{"compound": "Al4IrCeSi2", "space_group": "P4/mmm, tetragonal", "method": "PBE", "magnetic moment [Bohr magnetons per atom]": 0.00}
{"compound": "InPtTm", "space_group": "P-62m, hexagonal", "method": "PBE", "remark": "4f moments left out", "magnetic moment [Bohr magnetons per atom]": 0.00}
{"compound": "PaON", "space_group": "F-43m", "method": "r²SCAN+rVV10", "magnetic moment [Bohr magnetons per atom]": 0.00}
{"compound": "Na4P2O7", "space_group": "P1, triclinic", "method": "r2SCAN", "magnetic moment [Bohr magnetons per atom]": 0.00}
{"compound": "α-MnTe", "space_group": "P63/mmc, hexagonal", "method": "r²SCAN+rVV10", "magnetic moment [Bohr magnetons per atom]": 0.00}
{"compound": "double perovskite TaYSr2O6", "method": "PBE", "magnetic moment [Bohr magnetons per atom]": 0.00}
{"compound": "BiPd", "space_group": "R-3m, rhombohedral", "method": "PBE", "magnetic moment [Bohr magnetons per atom]": 0.00}
{"compound": "Ti5CuP3", "space_group": "Amm2", "method": "r2SCAN", "magnetic moment [Bohr magnetons per atom]": 0.00}
{"compound": "2H-NbTe2", "space_group": "P63/mmc, hexagonal", "method": "r²SCAN+rVV10", "magnetic moment [Bohr magnetons per atom]": 0.00}
{"compound": "Ag2SnAs2O6", "space_group": "P-3m1", "method": "r2SCAN", "magnetic moment [Bohr magnetons per atom]": 0.00}
{"compound": "ZnAlPSe", "space_group": "Pmn21", "method": "r2SCAN", "magnetic moment [Bohr magnetons per atom]": 0.00}
{"compound": "Ta5B4C", "space_group": "Pmmn, orthorhombic", "method": "PBE", "magnetic moment [Bohr magnetons per atom]": 0.00}